Computed values

* 8H-SiC, +3.6% shear, axes [11-20] and [1-100]: GW (G0W0 from HSE06) onset of strong absorption (10 per μm) 5.751 eV, reflectance at 589 nm 18.83 %, refractive index at 589 nm 2.533, extinction coefficient at 589 nm 0.000, refractive index at 193 nm 3.674, extinction coefficient at 193 nm 0.494; vs experiment: unstrained SiC (4H, P63mc): refractive index = 2.712